Calculated properties

compound & symmetry & case & theory & remark & result \\
\hline
amorphous carbon-doped silicon oxide (SiCOH) with a methyl/Si molar ratio of two thirds (represented by Si27C18O45H54) & - & reaction Si-O + H2 → Si-H + H-O of one molecule with one Si-O bond, at a typical Si–O–Si linkage of 138°, breaking bond 1.64 Å, target Si bonded to 3 O and 1 C, leaving O to 2 Si & PBE0-D3(BJ) on r2SCAN+rVV10 geometries & the same calculation in r2SCAN+rVV10 missed its lab check on reaction energies; the glass is a bond-switching model & reaction energy (from the free gas and the empty glass, negative if favourable) 1.08 eV \\
α-cristobalite SiO2(101) with a surface Si–CH3 density of 4.9 nm⁻² & - & C atom (in CO2; bonded to 2 O, and to C of the surface) of reacted CO2 (turned into C2H3O2 (with CH3 from the slab, on Si)), adsorbed at an areal density of 0.61/nm² & r2SCAN ΔSCF on r2SCAN+rVV10 geometries & not checked against measurements; other products may be lower & initial-state part of the C 1s shift (relative to C bonded to 2 O in gaseous CO2) -1.31 eV \\
ZnInGaO4 & R3m, no. 160 & point defect Li_{Zn}, ordered model, q = -1, n_def = 1×10²⁰ cm⁻³, without phonon-carrier scattering & PBEsol (partly with r2SCAN force constants) + T-matrix and Boltzmann transport & the same calculation in r2SCAN missed its lab check on dopants that give free carriers; the real, disordered material conducts heat much less well & mean phonon-defect scattering rate from the mass change alone (0.5 THz) 0.0044 ns⁻¹; mean phonon-defect scattering rate from the mass change alone (1 THz) 0.069 ns⁻¹; mean phonon-defect scattering rate from the mass change alone (1.5 THz) 0.33 ns⁻¹; mean phonon-defect scattering rate from the mass change alone (2 THz) 1.2 ns⁻¹; mean phonon-defect scattering rate from the mass change alone (3 THz) 13 ns⁻¹; mean phonon-defect scattering rate from the mass change alone (4 THz) 26 ns⁻¹ \\
Ti–Ni pair (neutral atoms, isolated) & - & lowest state identified, atoms colliding head-on, vs. initial relative kinetic energy & scalar-relativistic PBE0 & not checked against measurements & distance of closest approach (at 1 eV) 1.567 Å; distance of closest approach (at 3 eV) 1.470 Å; distance of closest approach (at 10 eV) 1.308 Å; distance of closest approach (at 30 eV) 1.127 Å; distance of closest approach (at 100 eV) 0.904 Å; distance of closest approach (at 300 eV) 0.699 Å \\